DFT results

ruthenium [Fm-3m, #225], Ge on Ru's site at the coherent twin boundary on (111) by r²SCAN (remark: this method missed its lab check; the reference site may not be converged) => Δγ per 1% of sites (dilute random solution estimate) 13.3 mJ/m²
iridium [Fm-3m, #225], Ge on Ir's site at the coherent twin boundary on (111) by r²SCAN (remark: this method missed its lab check) => Δγ per 1% of sites (dilute random solution estimate) -5.8 mJ/m²
Rh [Fm-3m], Ga on Rh's site at the intrinsic stacking fault on (111) by r²SCAN (remark: this method missed its lab check) => Δγ per 1% of sites (dilute random solution estimate) -9.6 mJ/m²
Cu [Fm-3m], Ca on Cu's site at the coherent twin boundary on (111) by r²SCAN (remark: this method missed its lab check) => Δγ per 1% of sites (dilute random solution estimate) -1.1 mJ/m²
gold [Fm-3m, #225], Ni on Au's site at the coherent twin boundary on (111) by r²SCAN (remark: this method missed its lab check) => Δγ per 1% of sites (dilute random solution estimate) 1.2 mJ/m²
platinum [Fm-3m, #225], Te on Pt's site at the coherent twin boundary on (111) by r²SCAN (remark: this method missed its lab check) => Δγ per 1% of sites (dilute random solution estimate) -6.4 mJ/m²
osmium [P63/mmc, #194], Nb on Os's site at the I2 stacking fault on (0001) by r²SCAN (remark: this method missed its lab check) => Δγ per 1% of sites (dilute random solution estimate) -11.7 mJ/m²
titanium [P63/mmc, #194], Ag on Ti's site at the I2 stacking fault on (0001) by r²SCAN (remark: this method missed its lab check; this method probably overstates the magnetism) => Δγ per 1% of sites (dilute random solution estimate) -22.9 mJ/m²
hafnium [P63/mmc, #194], P on Hf's site at the I2 stacking fault on (0001) by r²SCAN (remark: this method missed its lab check) => Δγ per 1% of sites (dilute random solution estimate) -26.1 mJ/m²
rhenium [P63/mmc, #194], Pb on Re's site at the I2 stacking fault on (0001) by r²SCAN (remark: this method missed its lab check; the reference site may not be converged) => Δγ per 1% of sites (dilute random solution estimate) -3.9 mJ/m²
indium phosphide [F-43m, #216], As on P's site at the coherent twin boundary on (111), rotational twin, charge state 0 by r2SCAN (VASP) (remark: not checked against measurements; no larger than its uncertainty) => change in the fault energy per 1% of sites (of the P sites, estimated for a dilute random solution) 0.1 mJ/m²
zirconium [P63/mmc, #194], Ca on Zr's site at the I2 stacking fault on (0001) by r²SCAN (remark: this method missed its lab check; the reference site may not be converged) => Δγ per 1% of sites (dilute random solution estimate) 1.0 mJ/m²